Simulation summary

HSE06 predicts that hexagonal sodium (Na) (P6$_3$/mmc, #194) (relaxed using the r2SCAN functional) has a mean Fermi velocity of 11.7 ×10⁵ m/s.
r²SCAN predicts that orthorhombic ZrVP (Pnma, #62) (structure optimized with r2SCAN, axes chosen so that c > a > b) has a mean Fermi velocity of 3.39 ×10⁵ m/s.
PBEsol gives hexagonal HfRuP (P$\bar{6}$2m, #189) (relaxed using the r2SCAN functional) a mean Fermi velocity of 2.85 ×10⁵ m/s.
r²SCAN predicts that tetragonal Li$_4$RhH$_4$ (I4/m, #87) (relaxed using the r2SCAN functional) has a mean Fermi velocity of 6.73 ×10⁵ m/s.
r²SCAN gives Au2Bi (Fd-3m) (r2SCAN structure) a mean Fermi velocity of 9.09 ×10⁵ m/s.
r²SCAN + spin-orbit coupling gives YPd3S4 (Pm-3n) (r2SCAN structure) a mean Fermi velocity of 3.42 ×10⁵ m/s.
HSE06 gives hexagonal mercury (Hg) (P6/mmm, #191) (relaxed using the r2SCAN functional) (remark: the lattice has imaginary phonons at 295 K in one or more functionals) a mean Fermi velocity of 13.4 ×10⁵ m/s.
r²SCAN + spin-orbit coupling predicts that Pd2In (Pnma) (r2SCAN structure, axes b < a < c) has a mean Fermi velocity of 7.11 ×10⁵ m/s.
r²SCAN + spin-orbit coupling predicts that monoclinic TaNi$_2$Te$_3$ (P2$_1$/m, #11) (structure optimized with r2SCAN, axes chosen so that c > a > b) (remark: without dispersion, so weakly bound layers or chains may lie too far apart) has a mean Fermi velocity of 3.10 ×10⁵ m/s.
r²SCAN + spin-orbit coupling gives rhombohedral tetratin triphosphide (Sn$_4$P$_3$) (R$\bar{3}$m, #166) (relaxed using the r2SCAN functional) a mean Fermi velocity of 9.12 ×10⁵ m/s.
LAK gives delta-zirconium dihydride (relaxed using the r2SCAN functional) (remark: the lattice has imaginary phonons at 295 K in one or more functionals) a mean Fermi velocity of 2.95 ×10⁵ m/s.
HSE06 gives hexagonal CaZnSn (P6$_3$mc, #186) (relaxed using the r2SCAN functional) a mean Fermi velocity of 6.11 ×10⁵ m/s.
LAK gives Fe2P-type Pt2Ge (P-62m) (r2SCAN structure) a mean Fermi velocity of 7.87 ×10⁵ m/s.
LAK predicts that MgZn2-type KAg$_2$ (relaxed using the r2SCAN functional) has a mean Fermi velocity of 8.86 ×10⁵ m/s.
PBEsol gives ZrNi4Zn (F-43m) (r2SCAN structure) a mean Fermi velocity of 2.70 ×10⁵ m/s.
r²SCAN + spin-orbit coupling gives PdAsSe (P213) (r2SCAN structure) a mean Fermi velocity of 4.41 ×10⁵ m/s.
r²SCAN gives orthorhombic LuNiAl$_2$ (Cmcm, #63) (r2SCAN cell and atomic positions, with b > c > a) a mean Fermi velocity of 5.89 ×10⁵ m/s.
HSE06 predicts that hexagonal YRh$_3$Si$_2$ (P6/mmm, #191) (relaxed using the r2SCAN functional) has a mean Fermi velocity of 10.1 ×10⁵ m/s.
LAK gives fcc silver (relaxed using the r2SCAN functional) a mean Fermi velocity of 15.3 ×10⁵ m/s.
PBEsol gives HfIr3 (Pm-3m) (r2SCAN structure) a mean Fermi velocity of 5.80 ×10⁵ m/s.
r²SCAN gives cubic LiNi$_2$Si (Fm$\bar{3}$m, #225) (relaxed using the r2SCAN functional) a mean Fermi velocity of 6.27 ×10⁵ m/s.
PBEsol gives orthorhombic Lu$_2$Ir$_3$Si$_5$ (Ibam, #72) (crystal structure from r2SCAN, cell edges c, a, b in order of increasing length) a mean Fermi velocity of 3.78 ×10⁵ m/s.
HSE06 gives HfRh3 (Pm-3m) (r2SCAN structure) a mean Fermi velocity of 7.01 ×10⁵ m/s.
LAK gives hexagonal BaAg$_2$ (P6/mmm, #191) (relaxed using the r2SCAN functional) a mean Fermi velocity of 7.44 ×10⁵ m/s.
PBEsol gives cubic Pt$_3$Ga$_7$ (Im$\bar{3}$m, #229) (relaxed using the r2SCAN functional) a mean Fermi velocity of 8.43 ×10⁵ m/s.
r²SCAN gives orthorhombic ScPtGe (Pnma, #62) (structure optimized with r2SCAN, axes chosen so that c > a > b) a mean Fermi velocity of 5.68 ×10⁵ m/s.
PBEsol predicts that hexagonal LiAu$_3$Sn$_4$ (P6$_3$mc, #186) (relaxed using the r2SCAN functional) has a mean Fermi velocity of 8.29 ×10⁵ m/s.
PBEsol predicts that L21 Cu$_2$TiIn (relaxed using the r2SCAN functional) has a mean Fermi velocity of 4.72 ×10⁵ m/s.
LAK predicts that Sc5Re2C7 (Cmmm) (r2SCAN structure, axes c < a < b) has a mean Fermi velocity of 5.19 ×10⁵ m/s.
PBEsol gives tetragonal thallium monotelluride (TlTe) (I4/mcm, #140) (relaxed using the r2SCAN functional) (remark: without dispersion, so weakly bound layers or chains may lie too far apart) a mean Fermi velocity of 4.99 ×10⁵ m/s.
LAK gives hexagonal Hf$_5$Ge$_3$ (P6$_3$/mcm, #193) (relaxed using the r2SCAN functional) a mean Fermi velocity of 4.61 ×10⁵ m/s.
LAK gives L21 AgAuZn$_2$ (relaxed using the r2SCAN functional) a mean Fermi velocity of 15.1 ×10⁵ m/s.